DFT results

At the r2SCAN+rVV10//rev-vdW-DF2 level, the reaction C2H4* → 2 CH2* on Rh(100) (remark: not checked against measurements) shows an energy of reaction with all species adsorbed separately of -0.02 eV.